Simulation summary

HSE06+BSE gives the rubidium chloride RbCl (P6_3/mmc, #194) a binding energy of the lowest zero-momentum exciton of 1.025 eV, a lowest optically allowed excitonic transition energy of 4.764 eV and a n_BSE(589 nm) of 1.705. Measurements on RbCl (rock-salt, Fm-3m) find a refractive index of 1.4903 (at 656 nm).
HSE06+BSE gives the barium tantalum niobium oxide Ba3TaNbO8 (R3m, #160) a binding energy of the lowest zero-momentum exciton of 1.174 eV, a lowest optically allowed excitonic transition energy of 5.069 eV and a n_BSE(589 nm) of 1.984.
HSE06+BSE predicts that Br2ClHRb4 (P2/m, #10) (uniaxial strain ε = -3% along [001]) has a binding energy of the lowest zero-momentum exciton of 1.383 eV, a lowest optically allowed excitonic transition energy of 3.339 eV and a n_BSE(589 nm) of 1.845.
HSE06+BSE gives AlBN2 (Cm, #8) ((010) in-plane biaxial strain of +0.5%) a binding energy of the lowest zero-momentum exciton of 0.593 eV and a n_BSE(589 nm) of 2.299.
HSE06+BSE predicts that BrH4INa2O2 (Pmm2, #25) has a binding energy of the lowest zero-momentum exciton of 0.597 eV, a lowest optically allowed excitonic transition energy of 4.204 eV and a n_BSE(589 nm) of 1.815.
HSE06+BSE gives the lithium iron hafnium oxide LiFeHf2O6 (R3, #146) a binding energy of the lowest zero-momentum exciton of 1.045 eV, a lowest optically allowed excitonic transition energy of 3.717 eV and a n_BSE(589 nm) of 2.101.
G0W0+BSE gives GeLa2MgO6 (R-3, #148) (remark: doubtful) a binding energy of the lowest zero-momentum exciton of 0.574 eV, a lowest optically allowed excitonic transition energy of 6.414 eV and a n_BSE(589 nm) of 2.070.
HSE06+BSE gives FMgO2Sb (P2_1/m, #11) a binding energy of the lowest zero-momentum exciton of 0.658 eV, a lowest optically allowed excitonic transition energy of 4.066 eV and a n_BSE(589 nm) of 2.136.
HSE06+BSE gives the lanthanum indium fluoride LaInF6 (Fm-3m, #225) (remark: doubtful) a binding energy of the lowest zero-momentum exciton of 2.410 eV, a lowest optically allowed excitonic transition energy of 6.142 eV and a n_BSE(589 nm) of 1.483.
HSE06+BSE gives the indium titanium oxide In2TiO5 (Cmcm, #63) a binding energy of the lowest zero-momentum exciton of 0.614 eV and a n_BSE(589 nm) of 2.251.
HSE06+BSE gives ZnAlBO4 (I-4) (+1.6% biaxial strain in the (001) plane) a binding energy of the lowest zero-momentum exciton of 0.578 eV, a lowest optically allowed excitonic transition energy of 5.673 eV and a n_BSE(589 nm) of 1.784.
G0W0+BSE gives CdCl2H2MgO2 (P3m1, #156) a binding energy of the lowest zero-momentum exciton of 0.803 eV and a n_BSE(589 nm) of 1.759.
HSE06+BSE gives ceria (CeO2) (+2% biaxial strain in (001), no Poisson relaxation) (remark: doubtful) a binding energy of the lowest zero-momentum exciton of 0.404 eV, a lowest optically allowed excitonic transition energy of 3.025 eV and a n_BSE(589 nm) of 2.814. As measured, unstrained CeO2 (Fm-3m) has a refractive index of 2.31 (at 589 nm).
HSE06+BSE predicts that ZrO2 (P42/nmc) has a binding energy of the lowest zero-momentum exciton of 0.446 eV, a lowest optically allowed excitonic transition energy of 5.378 eV and a n_BSE(589 nm) of 2.254. In the lab, ZrO2 (tetragonal, P42/nmc) shows a refractive index of 2.05 (film, visible region, approximate).
HSE06+BSE predicts that Na2O3Te (P321, #150) has a binding energy of the lowest zero-momentum exciton of 1.389 eV, a lowest optically allowed excitonic transition energy of 3.226 eV and a n_BSE(589 nm) of 1.953.
HSE06+BSE predicts that Cl2HK (R-3m, #166) (cell parameters taken from TlHCl2) has a binding energy of the lowest zero-momentum exciton of 1.516 eV, a lowest optically allowed excitonic transition energy of 5.026 eV and a n_BSE(589 nm) of 1.634.